Q: What does r2SCAN give for an interstitial hydrogen atom in orthorhombic Zr₃InN (#63)?
A: The binding energy of a single interstitial H atom is 0.68 eV, the effective volume of one added hydrogen atom is 0.3 Å³ and the change in total magnetization of the cell upon insertion of one H atom is 0.00 μB.

Task: estimate the r2SCAN result for an interstitial hydrogen atom in cubic Ni₇Zn₆Ge₂ (#227).
Answer: binding energy of a single interstitial H atom -0.59 eV, effective volume of one added hydrogen atom 2.7 Å³ and change in total magnetization of the cell upon insertion of one H atom 0.00 μB

Q: What does r2SCAN give for an interstitial hydrogen atom in monoclinic Nb₁₀C₇ (#12)?
A: The binding energy of a single interstitial H atom is 0.55 eV, the effective volume of one added hydrogen atom is 0.2 Å³ and the change in total magnetization of the cell upon insertion of one H atom is 0.00 μB.

Task: estimate the r2SCAN result for an interstitial hydrogen atom in orthorhombic SrInAs (#62) (remark: in a cell of 12 atoms).
Answer: binding energy of a single interstitial H atom -0.43 eV and effective volume of one added hydrogen atom 1.1 Å³

Q: What does r²SCAN+U give for an interstitial hydrogen atom in triclinic HoY₃Fe₄Ge₈O₂₈ (#1) (remark: 4f moments left out)?
A: The binding energy of a single interstitial H atom is 0.25 eV, the effective volume of one added hydrogen atom is 10.4 Å³ and the change in total magnetization of the cell upon insertion of one H atom is 1 μB.

Q: What does r2SCAN give for an interstitial hydrogen atom in kanonaite (MnAlSiO₅)?
A: The binding energy of a single interstitial H atom is -0.39 eV, the effective volume of one added hydrogen atom is 3.5 Å³ and the change in total magnetization of the cell upon insertion of one H atom is 1 μB.

Task: estimate the LDA result for an interstitial hydrogen atom in tetragonal YNi₄As₂ (#136).
Answer: binding energy of a single interstitial H atom 0.23 eV, effective volume of one added hydrogen atom 3.6 Å³ and change in total magnetization of the cell upon insertion of one H atom 0.00 μB

Q: What does r2SCAN give for an interstitial hydrogen atom in cubic BaPtAs?
A: The binding energy of a single interstitial H atom is -0.21 eV, the effective volume of one added hydrogen atom is 3.4 Å³ and the change in total magnetization of the cell upon insertion of one H atom is 0.00 μB.

Q: What does r²SCAN+rVV10 give for an interstitial hydrogen atom in monoclinic Zn₂Sn₂Sb₃P (#5) (remark: may include the filling of a band)?
A: The binding energy of a single interstitial H atom is -1.22 eV.

Q: What does r2SCAN give for an interstitial hydrogen atom in tetragonal Zr₈C₄O (#115)?
A: The binding energy of a single interstitial H atom is 0.91 eV, the effective volume of one added hydrogen atom is -0.4 Å³ and the change in total magnetization of the cell upon insertion of one H atom is 0.00 μB.

Task: estimate the r2SCAN result for an interstitial hydrogen atom in monoclinic ScHf₅N₆ (#12).
Answer: binding energy of a single interstitial H atom -1.48 eV, effective volume of one added hydrogen atom 3.3 Å³ and change in total magnetization of the cell upon insertion of one H atom 0.00 μB

Task: estimate the r2SCAN result for an interstitial hydrogen atom in monoclinic Ni₂GeSi (#11).
Answer: binding energy of a single interstitial H atom -0.93 eV, effective volume of one added hydrogen atom 3.4 Å³ and change in total magnetization of the cell upon insertion of one H atom 0.00 μB

Task: estimate the r2SCAN result for an interstitial hydrogen atom in triclinic CoNi₇Si₈ (#2).
Answer: binding energy of a single interstitial H atom -0.86 eV, effective volume of one added hydrogen atom 2.9 Å³ and change in total magnetization of the cell upon insertion of one H atom 0.00 μB

Task: estimate the r2SCAN result for interstitial H in HfZr2N4 (Cmcm) (remark: may include the filling of a band).
Answer: binding energy of a single interstitial H atom 0.21 eV

Q: What does r²SCAN+rVV10 give for an interstitial hydrogen atom in zinc-blende GaBi (#216)?
A: The binding energy of a single interstitial H atom is -1.10 eV, the effective volume of one added hydrogen atom is -4.1 Å³ and the change in total magnetization of the cell upon insertion of one H atom is 0.00 μB.

Task: estimate the r2SCAN result for interstitial H in Sc3C4 (P4/mnc).
Answer: binding energy of a single interstitial H atom 0.12 eV, effective volume of one added hydrogen atom 1.5 Å³ and change in total magnetization of the cell upon insertion of one H atom 0.00 μB